Calculated properties

TiCl$_{4}$ adsorbed on the bare a-Al$_{2}$O$_{3}$ surface (a = amorphous), coverage 0.90 per nm², intact
functional: rev-vdW-DF2//r2SCAN+rVV10
remark: not checked against measurements; one small patch, and a learned potential made the glass; at best metastable, as a reacted form is lower in r2SCAN+rVV10
adsorption energy E$_{ads}$ (negative = exothermic): -2.19 eV

MoOBr$_{2}$ adsorbate on Mo(111)
functional: optB88-vdW//rev-vdW-DF2
remark: the same calculation in rev-vdW-DF2 missed its lab check
E$_{ads}$ (negative if bound): -6.55 eV
formation energy w.r.t. Mo(s) + HBr(g) + H$_{2}$O(g) + H$_{2}$(g): -5.93 eV